* Ru4MoTi5(101) slab in P4/mmm, no. 123, d_slab = 12.0 Å: hybrid DFT (HSE06) electronic density of states near the Fermi level (within about 0.2 eV) 0.324 states/eV per atom
* NbSn2S4Se2 in C2/m: rVV10 electronic density of states near the Fermi level (within about 0.2 eV) 0.320 states/eV per atom, Voigt–Reuss–Hill shear modulus 20.18 GPa, aggregate Young's modulus Y (VRH) 51.03 GPa, isotropic Poisson ratio (VRH) 0.264
* Ti2HfTe6 in P-31m, no. 162, freestanding sheet, 1 monolayer: rVV10 (remark: doubtful) electronic density of states near the Fermi level (within about 0.2 eV) 0.535 states/eV per atom
* Au3Pt(110) slab in P4/mmm, no. 123, d_slab = 6.1 Å: DFT (r2SCAN) electronic density of states near the Fermi level (within about 0.2 eV) 0.428 states/eV per atom
* TaZr2Si2(100) slab in P4/mbm, no. 127, d_slab = 17.1 Å: DFT (PBEsol) electronic density of states near the Fermi level (within about 0.2 eV) 0.708 states/eV per atom
* NiMo4Ta5 in P4/mmm, no. 123: v2-sregTM electronic density of states near the Fermi level (within about 0.2 eV) 0.783 states/eV per atom
* Sn2VS5Se in Cm, no. 8, freestanding sheet, 2L: rVV10 electronic density of states near the Fermi level (within about 0.2 eV) 0.301 states/eV per atom, near-E_F spin polarization 70.55 %, maximum spin magnetic moment on a single atom 0.997 Bohr magnetons
* ZrCr2S4, film with its surfaces parallel to the (001) planes, approximately 11 Å thick, indexed in the unit cell of the ordered structure: DFT (r2SCAN) electronic density of states near the Fermi level (within about 0.2 eV) 0.454 states/eV per atom, near-E_F spin polarization 46.51 %, maximum spin magnetic moment on a single atom 3.292 Bohr magnetons
* CuAgLa(100) slab in C2/m, no. 12, d_slab = 8.1 Å: DFT (PBEsol) electronic density of states near the Fermi level (within about 0.2 eV) 0.882 states/eV per atom
* uranium trialuminide(111) slab in Pm-3m, no. 221, d_slab = 12.2 Å: DFT (PBEsol) (remark: not the ground state; doubtful) electronic density of states near the Fermi level (within about 0.2 eV) 1.917 states/eV per atom, near-E_F spin polarization 20.98 %, maximum spin magnetic moment on a single atom 2.194 Bohr magnetons
* SnRh8(001) slab in I4/mmm, no. 139, d_slab = 3.8 Å: r²SCAN+D3(BJ) electronic density of states near the Fermi level (within about 0.2 eV) 1.840 states/eV per atom
* ZnCuPtTa(110) slab in F-43m, no. 216, d_slab = 4.3 Å: hybrid DFT (HSE06) electronic density of states near the Fermi level (within about 0.2 eV) 0.531 states/eV per atom
* Sc6SiSe3S2(010) slab in C2/m, no. 12, d_slab = 11.2 Å: hybrid DFT (HSE06) electronic density of states near the Fermi level (within about 0.2 eV) 0.454 states/eV per atom
* Hf2IrCo2, (100) film, about 10 Å thick (on the ordered crystal's own axes): DFT (PBEsol) electronic density of states near the Fermi level (within about 0.2 eV) 1.033 states/eV per atom, near-E_F spin polarization -28.43 %, maximum spin magnetic moment on a single atom 1.359 Bohr magnetons
* MnCoS2 in P-4m2, sheet, 3 layers: r²SCAN+rVV10 electronic density of states near the Fermi level (within about 0.2 eV) 0.580 states/eV per atom
* NbZr3Hf(010) slab in P-1, no. 2, d_slab = 7.0 Å: r²SCAN+SOC electronic density of states near the Fermi level (within about 0.2 eV) 1.204 states/eV per atom